tetragonal V2Ru3Cu intermetallic (space group P4/mmm) was studied in DFT-PBEsol (remark: without LO-TO splitting), where its ω_max(Γ) equals 321 1/cm. Within DFT-HSE06, orthorhombic Cr2Ir intermetallic (space group Cmcm) is found to have a volume of 12.4 Å³/atom. Within DFT-PBEsol, rhombohedral SnGe2C (space group R3m) (under biaxial strain of +2% in the (0001) plane) is found to have a volume of 19.9 Å³/atom. Within DFT-r2SCAN, Hf2Ti2In (space group Immm) is found to have a lattice parameter a of 3.228 Å, a unit cell dimension b of 3.901 Å, a cell length c of 15.95 Å, a density ρ of 9.385 g/cc, a mean nearest-neighbour (NN) spacing of 2.908 Å and a mean Ti–neighbor distance (12 nearest neighbors) of 3.013 Å.